First-principles data

When a (11$\bar{2}$0)-oriented surface of magnesium zinc oxide MgZnO$_{2}$ [R$\bar{3}$m] (6.1 Å thick film) is calculated with MACE-MPA-0+D3(BJ) (machine-learned potential), the specific surface energy is 2.14 J/m2.

We ran vdW-DF on a (010)-oriented surface of nickel indium antimonide Ni$_{2}$InSb [Pmn2$_{1}$] (6.1 Å thick film) and found that its specific surface energy is 0.77 J/m2.

We ran vdW-DF on Pb$_{3}$C$_{2}$Ge(11$\bar{2}$0) [P3m1] (6.0 Å thick film) (remark: doubtful: it includes the strain energy of another functional's geometry) and found that its specific surface energy is -0.31 J/m2.

We ran PBE+D4 on a (110)-oriented surface of barium strontium oxide BaSrO$_{2}$ [P4/mmm] (10.9 Å thick film) (remark: doubtful: it includes the strain energy of another functional's geometry) and found that its specific surface energy is 0.46 J/m2.

We ran LDA on intermetallic Zr$_{2}$Ir(101) [I4/mcm] (6.4 Å thick film) (remark: doubtful: it includes the strain energy of another functional's geometry) and found that its specific surface energy is 2.08 J/m2.

We ran LDA on intermetallic Zr$_{4}$PtZn(100) [C2/m] (10.9 Å thick film) (remark: doubtful: it includes the strain energy of another functional's geometry) and found that its specific surface energy is 2.44 J/m2.

When the (0001) surface of dhcp La [P63/mmc] (9.1 Å film) is calculated with AM05, the specific surface energy is 0.89 J/m2.

When aragonite-type LaBO$_{3}$(010) (5.1 Å thick film) is calculated with GGA-PBEsol, the specific surface energy is 1.29 J/m2.

When the (010) surface of In3GaP4 [Cm] (6.1 Å film) is calculated with CHGNet 0.3.0 (machine-learned potential), the specific surface energy is 0.22 J/m2.

When the (11-20) surface of Zn3SSe2 [P3m1] (4.0 Å film) is calculated with LDA (remark: doubtful: it includes the strain energy of another functional's geometry), the specific surface energy is 0.51 J/m2.

We ran GGA-PBE on a (11$\bar{2}$0)-oriented surface of aluminum gallium phosphide AlGaP$_{2}$ [P3m1] (7.8 Å thick film) and found that its specific surface energy is 0.72 J/m2.

We ran PET-OMat-S (machine-learned potential) on the (110) surface of rock-salt ScP [Fm-3m] (5.6 Å film) and found that its specific surface energy is 1.61 J/m2.

When cubic PdSe$_{2}$(010) (9.4 Å thick film) is calculated with r²SCAN (remark: doubtful: it includes the strain energy of another functional's geometry), the specific surface energy is 0.29 J/m2.

We ran PW91 on WC-type NbN(11$\bar{2}$0) (8.8 Å thick film) (remark: doubtful: it includes the strain energy of another functional's geometry) and found that its specific surface energy is 3.05 J/m2.

We ran GGA-PBE on CuGaAsBr(11$\bar{2}$0) [R3m] (4.1 Å thick film) and found that its specific surface energy is 0.25 J/m2.

We ran PET-OMat-S (machine-learned potential) on the (010) surface of YAlGe [Cmcm] (15.5 Å film) and found that its specific surface energy is 1.16 J/m2.

We ran GGA-PBEsol on MgSnCS(11$\bar{2}$0) [R3m] (5.7 Å thick film) and found that its specific surface energy is -0.20 J/m2.

When intermetallic SnIn(010) [C2/m] (6.7 Å thick film) is calculated with PET-OMAD-S (machine-learned potential), the specific surface energy is 0.41 J/m2.

When the (11-20) surface of β-MoSi2 [P6222] (8.4 Å film) is calculated with r2SCAN+D3(BJ), the specific surface energy is 2.70 J/m2.

When a (10$\bar{1}$0)-oriented surface of scandium vanadium nitride Sc$_{2}$VN$_{3}$ [P$\bar{3}$m1] (7.9 Å thick film) is calculated with LDA, the specific surface energy is 2.84 J/m2.

When Ti$_{3}$MoSi$_{2}$C$_{6}$(100) [C2] (14.5 Å thick film) is calculated with PET-OMAD-S (machine-learned potential), the specific surface energy is 1.74 J/m2.

We ran GGA-PBEsol on MgZn$_{2}$SeTe$_{2}$(100) [Imm2] (8.5 Å thick film) and found that its specific surface energy is 0.32 J/m2.

When Hf$_{3}$CN$_{2}$(001) [Immm] (19.3 Å thick film) is calculated with r²SCAN, the specific surface energy is 2.71 J/m2.

When intermetallic NiAg$_{2}$Al$_{5}$(110) [Pmm2] (7.0 Å thick film) is calculated with MACE-MPA-0 (machine-learned potential), the specific surface energy is 0.65 J/m2.